1. TlTeS3 [C2/m]: r2SCAN+rVV10 shifted to the HSE06 gap computed E_onset − Eg 0.59 eV, direct optical absorption onset E_onset at 10 μm⁻¹ 1.91 eV, direct optical absorption coefficient α at λ = 589 nm 23 per μm, ideal solar cell efficiency for a 0.5 μm thick absorber with direct absorption only 16.2 %